{"compound": "C15b Ni5Hf", "system": "Pt substituting for Ni (PtNi) (6-fold site), 1 out of 20", "method": "BLYP", "largest atomic spin magnetic moment [Bohr magnetons]": 0.003}
{"compound": "Sc4InAl2GaN8", "space_group": "P2/m", "system": "Ge substituting for Al, 1 in 4", "method": "PET-OMAD-S (machine-learned potential)", "substitution energy [eV]": 2.79}